DFT results

formula, symmetry, system, functional, remark, result
ordered Ba2Sn0.75Ge0.25P2, "P1, no. 1", -, DFT-PBEsol, doubtful, hole effective mass m_h* harmonically averaged over directions 0.527 m₀
Ag2Al, "Pmmn, no. 59", biaxially strained by -0.5% in the (001) plane, PET-OMat-S (machine-learned potential), -, E(ε) − E(0) 0.290 meV atom⁻¹; average in-plane stress (tensile positive) -0.539 GPa
C2N2O6S2, C2/c, at 1.5 GPa, r2SCAN+D3(BJ), -, calculated VBM–CBM gap 4.14 eV
ordered Rb0.5K0.5HSO3, "P1, no. 1", uniaxial strain ∥ [001]: +3%, DFT-PBEsol, -, E(ε) − E(0) 0.635 meV atom⁻¹; uniaxial stress (tension positive) 0.655 GPa
SrCu3InO4, "Ama2, no. 40", -, DFT-r2SCAN, -, mass density 6.246 g/cm^3; average nearest-neighbor distance 2.075 Å; unit-cell edge length a 8.975 Å; b lattice parameter 9.271 Å; c lattice constant 5.842 Å; mean radius of the first coordination shell around the oxygen site 2.122 Å
BaCuZn2, "Cmcm, no. 63", uniaxial strain ∥ [100]: +0.75%, PET-OMat-S (machine-learned potential), -, E(ε) − E(0) 0.179 meV atom⁻¹; uniaxial stress (tension positive) 0.330 GPa
NbMo2CrN2, "P4mm, no. 99", -, DFT-PBEsol, -, DOS within ~0.2 eV of E_F 0.408 states/eV per atom; spin polarization P close to the Fermi level 10.95 %; largest local magnetic moment (spin contribution) 1.983 μB; spin-orbit-induced magnetic anisotropy energy (positive for an easy axis) 0.034 meV atom⁻¹; uniaxial magnetocrystalline anisotropy constant K_u (positive for easy axis) 0.472 MJ/m³; orbital moment m_orb of the most strongly magnetic element -0.043 μB
FeSbSe, P21/c, +2.4% biaxial strain in the (001) plane, mBJ, -, calculated VBM–CBM gap 0.69 eV
CuVO3, "Im-3, no. 204", biaxially strained by +1.6% in the (111) plane, MACE-MPA-0 (machine-learned potential), "doubtful: the cells may differ in a second way, such as a distortion that only some of them made, so their differences needn't come from the stated change", average volume per atom 10.2 Å3/atom
IrPt5, "C2/m, no. 12", P = 12 GPa, PET-MAD-S 1.6 (machine-learned potential), -, average volume per atom 14.5 Å3/atom
Ti5VAlC3, "R3m, no. 160", uniaxial strain ∥ [0001]: +0.5%, DFT-PBEsol, -, DOS within ~0.2 eV of E_F 0.614 states/eV per atom; spin polarization P close to the Fermi level 11.24 %; largest local magnetic moment (spin contribution) 0.287 μB
ScAg2O4, "I4_1/a, no. 88", uniaxial strain ∥ [001]: +0.75%, DFT-PBEsol, -, E(ε) − E(0) 0.359 meV atom⁻¹; uniaxial stress (tension positive) 1.454 GPa